Calculated properties

hybrid DFT (HSE06) run on Li3AsSSe3 (Cm), Cm order with 50% unlike pairs finished: calculated band gap = 2.57 eV
DFT (r2SCAN) run on tetragonal Zn2SiTe4 (I-42m, No. 121) finished: shear modulus (Hill average) = 20.34 GPa, Young's modulus (Hill average) = 50.79 GPa, elastic constant C11 = 53.29 GPa, elastic constant C12 = 16.09 GPa, elastic constant C13 = 28.79 GPa
DFT (LDA) run on Pt5S5O3 (Cm) finished: density of states within about 0.4 eV of the Fermi level = 0.376 states/eV per atom
r2SCAN+rVV10 run on monoclinic ordered SnMoSe1.5Te2.5 (Cm, No. 8), at 8 GPa finished: density of states within about 0.4 eV of the Fermi level = 0.455 states/eV per atom
BEEF-vdW run on Ca3ZnO (Pm-3m), +1% biaxial strain in the (110) plane finished: density of states within about 0.2 eV of the Fermi level = 0.619 states/eV per atom, energy relative to the unstrained cell = 1.216 meV/atom, mean in-plane stress, positive in tension = 0.926 GPa
PET-OMAD-S (machine-learned potential) run on Ba3CaLa2N4 (Pm), at 4.5 GPa finished: volume = 22.6 Å³ per atom
MACE-MPA-0 (machine-learned potential) run on cubic Mo4CoGaS8 (molybdenum cobalt gallium sulfide) (F-43m, No. 216) finished: lowest optical phonon at the zone centre (negative if imaginary) = 98.34 cm⁻¹
DFT (r2SCAN) run on cubic CdIn3Ir4Rh4Al4 (P-43m, No. 215) finished: calculated band gap = 0.00 eV